Simulation summary

Si2GeSb3Te9 [Cm] by MACE-MPA-0 (machine-learned potential) (remark: doubtful: it includes the strain energy of another functional's geometry) => energy of mixing from GeSbTe3 and SiSbTe3 in the R3m structure -1.152 meV/atom